| formula | space group | case | theory | remark | E_vac − E_CBM [eV] | observed |
|---|---|---|---|---|---|---|
| chalcopyrite CuGaSe2 | - | (110) face, 7.9 Å film | r2SCAN+D3(BJ) | - | 3.91 | CuGaSe2 (I-42d): electron affinity = 4 eV |
| ordered GaTe0.5Se0.5 | Cm | 2D sheet, 1 layer | PBE+D3 | doubtful | 3.73 | - |